Simulation summary

1. rhombohedral indium gallium zinc oxide (No. 160), iridium dopant on an indium site (Ir_In), ordered host, 1×10²⁰ defects per cm³ in charge state 0: PBEsol (partly with r²SCAN force constants) + T-matrix and Boltzmann transport (remark: the same calculation in r2SCAN missed its lab check; the real, disordered material conducts heat much less well) mean phonon-defect scattering rate τ⁻¹ at 0.5 THz from the mass perturbation VM alone 0.0082 ns⁻¹, mean phonon-defect scattering rate τ⁻¹ at 1 THz from the mass perturbation VM alone 0.15 ns⁻¹, mean phonon-defect scattering rate τ⁻¹ at 1.5 THz from the mass perturbation VM alone 1.0 ns⁻¹, mean phonon-defect scattering rate τ⁻¹ at 2 THz from the mass perturbation VM alone 16 ns⁻¹, mean phonon-defect scattering rate τ⁻¹ at 3 THz from the mass perturbation VM alone 18 ns⁻¹, mean phonon-defect scattering rate τ⁻¹ at 4 THz from the mass perturbation VM alone 23 ns⁻¹